Compound & Case & Method & Remark & Result \\
\hline
Zr in place of one Ni atom 5.2 Å below the ferromagnetic Ni(100) surface & - & rev-vdW-DF2 & - & z(Zr) − z(top atoms of clean surface) -5.11 Å; Zr displacement from the ideal lattice site 0.09 Å; Zr–Ni NN distance 2.51 Å; QTAIM charge of Zr 1.39 e; change in slab magnetic moment -3.8 μ_B; largest shift in a host atom's position 0.18 Å \\
Zr substituting for one Ta atom at a depth of 0.8 Å in Si-terminated TaSi2(10-12) & - & rev-vdW-DF2 & - & z(Zr) − z(top atoms of clean surface) -0.56 Å; Zr displacement from the ideal lattice site 0.23 Å; Zr–Si NN distance 2.66 Å; Zr–Ta NN distance 3.26 Å; QTAIM charge of Zr 1.25 e; largest shift in a host atom's position 0.16 Å \\
substitutional Zr on the Si site 2.3 Å below the Mo/Si-terminated (110) surface of tetragonal MoSi2 & zirconium relaxes away from the ideal site & rev-vdW-DF2 & a host atom moved far off its site & z(Zr) − z(top atoms of clean surface) -1.42 Å; Zr displacement from the ideal lattice site 0.87 Å; Zr–Mo NN distance 2.54 Å; Zr–Si NN distance 2.69 Å; QTAIM charge of Zr 1.24 e; largest shift in a host atom's position 1.23 Å \\